Computed values

MACE-MPA-0+D3(BJ) (machine-learned potential) run on SnZnSe2 (tin zinc selenide) (space group R3m) finished: min. optical phonon freq. at Γ (imag. as negative) = 29.80 cm-1
LDA run on CdHgSeTe (space group P3m1) finished: min. optical phonon freq. at Γ (imag. as negative) = 24.21 cm-1
PBEsol run on BaSrHf2O6 (barium strontium hafnium oxide) (space group I-42m) finished: min. optical phonon freq. at Γ (imag. as negative) = 22.15 cm-1, mean high-frequency relative permittivity = 4.593, direction-averaged n(0) = 2.143, double refraction (ne − no) = 0.023
PBE run on ordered Cs0.5Rb0.5O (space group Imm2) finished: min. optical phonon freq. at Γ (imag. as negative) = 76.80 cm-1
PBE run on CHf3N2 (space group I4/mmm) finished: min. optical phonon freq. at Γ (imag. as negative) = 126.1 cm-1
PBE run on CrTaO4 (chromium tantalum oxide) (space group Cmmm) (remark: doubtful) finished: min. optical phonon freq. at Γ (imag. as negative) = 61.90 cm-1
PET-OMat-S (machine-learned potential) run on PdNiGe2 (space group Pmn21) finished: min. optical phonon freq. at Γ (imag. as negative) = 82.87 cm-1
EAM (force field) run on intermetallic Ta2W2Mo (space group Cm) finished: min. optical phonon freq. at Γ (imag. as negative) = 90.77 cm-1
MACE-MPA-0+D3(BJ) (machine-learned potential) run on Al3N2P (space group Imm2) finished: min. optical phonon freq. at Γ (imag. as negative) = 191.6 cm-1
MEAM (force field) run on intermetallic FeCoNi (space group C2/m) finished: min. optical phonon freq. at Γ (imag. as negative) = 109.2 cm-1
SevenNet-0 (machine-learned potential) run on BePdF6 (beryllium palladium fluoride) (space group R-3) finished: min. optical phonon freq. at Γ (imag. as negative) = -149.7 cm-1
MACE-MPA-0+D3(BJ) (machine-learned potential) run on ordered SnS1.25Se0.75 (space group Pm) finished: min. optical phonon freq. at Γ (imag. as negative) = 40.36 cm-1
PET-OMat-S (machine-learned potential) run on TaNbP2 (space group Imm2) finished: min. optical phonon freq. at Γ (imag. as negative) = 156.5 cm-1
SevenNet-0+D3(BJ) (machine-learned potential) run on ordered Mg0.5Zn0.5Cl2 (space group C2/m) finished: min. optical phonon freq. at Γ (imag. as negative) = 89.92 cm-1
SevenNet-l3i5 (machine-learned potential) run on CoNiGeSi (space group P21) finished: min. optical phonon freq. at Γ (imag. as negative) = 119.4 cm-1
Stillinger-Weber (force field) run on Cd5SSe2Te2 (space group R3m) finished: min. optical phonon freq. at Γ (imag. as negative) = 35.18 cm-1
EAM (force field) run on intermetallic CoCuAl (space group F-43m) finished: min. optical phonon freq. at Γ (imag. as negative) = 204.3 cm-1
PBEsol run on ordered Ta0.5Nb0.5N (space group P-6m2) finished: min. optical phonon freq. at Γ (imag. as negative) = 151.1 cm-1
MACE-MPA-0 (machine-learned potential) run on PtCu4 (space group Immm) finished: min. optical phonon freq. at Γ (imag. as negative) = 81.13 cm-1
PET-OMAD-S (machine-learned potential) run on InGaAlAs3 (indium gallium aluminum arsenide) (space group Imm2) finished: min. optical phonon freq. at Γ (imag. as negative) = 53.35 cm-1
PET-OMat-S (machine-learned potential) run on intermetallic CoAg (space group P-6m2) finished: min. optical phonon freq. at Γ (imag. as negative) = 84.42 cm-1
PBE run on GeMoSi (space group I4mm) finished: min. optical phonon freq. at Γ (imag. as negative) = 191.8 cm-1
MACE-MPA-0 (machine-learned potential) run on AgInSe2 (silver indium selenide) (space group P3m1) finished: min. optical phonon freq. at Γ (imag. as negative) = 27.86 cm-1
MACE-MPA-0 (machine-learned potential) run on CCrS (space group Pmn21) (remark: doubtful: it relaxed to a cell whose proportions differ from the given one's by over 8%) finished: min. optical phonon freq. at Γ (imag. as negative) = 139.0 cm-1